First-principles data

At the r2SCAN level, a (11-20) slab of SrAlGe in P-6m2, No. 187 (10.8 Å thick) (remark: doubtful: it includes the strain energy of another functional's geometry) shows a surface energy σ of 0.8 J/m². According to LDA, a (100) thin film of NiSi (≈10-Å-thick layer) has a theoretical bandgap of 0.0 eV. According to PBE, a (101) slab of Ni2B in I4/mcm, No. 140 (6.5 Å thick) has a work function Φ of 4.8 eV. At the PBE level, NaLiTi4O8 in F-43m, No. 216 shows an E_form of -2.8 eV/atom. According to LDA, a (11-20) slab of In2GaAlN4 in P3m1, No. 156 (8.4 Å thick) has an E_vac − E_CBM of 4.8 eV. At the PET-OMAD-S (machine-learned potential) level, a (010) slab of HfTiN in Cmmm, No. 65 (7.5 Å thick) shows a surface energy σ of 2.4 J/m². At the MACE-MPA-0 (machine-learned potential) level, an O_N center (3-fold site) in GaB2N3 in Imm2, No. 44 (site fraction 1/15) shows a substitution energy E_sub of -1.4 eV. According to PBEsol, a V_Cu^× center in PtCuNi in F-43m, No. 216 (24 atoms/cell) (remark: doubtful) has an average DOS within approximately ±0.4 eV of the Fermi level of 1.375 states/eV per atom and a spin polarization P close to the Fermi level of -51.00 %.